First-principles data

WRu2Ir (Ama2) by OFR2 -> electronic density of states near the Fermi level (within about 0.2 eV) 0.636 states/eV per atom